Calculated properties

crystal, system, functional, remark, "2D stress along the M–O chain direction, tension positive [N/m]", 2D stress along the halogen-bridged axis (tensile positive) [N/m]
single-layer NbOI₂ with the NbOI₂ structure, "at -2% strain along the halogen-bridged axis with the other axis held, relaxed from a polar start", r2SCAN meta-GGA, not checked against measurements, -0.09, -1.51